ordered ZnS0.25Se0.75 in P3m1, trigonal, under biaxial strain of -1% in the (0001) plane; HSE06; theoretical band gap 2.45 eV